## orthorhombic CuP<sub>2</sub>Se [Pbca]
DFT-HSE06 results
computed energy band gap: 1.46 eV